DFT results

1. subsurface Cl interstitial at the Si-terminated NbSi₂(10-12) surface, most stable subsurface site at depths of 2.15 to 4.3 Å, 1.0 Cl per nm²: rev-vdW-DF2 (remark: this method missed its lab check on pure metals; metastable, as a structure with a displaced host atom lies over 1 eV lower; reference state: a host atom moved far off its site) energy relative to adsorbed Cl 7.33 eV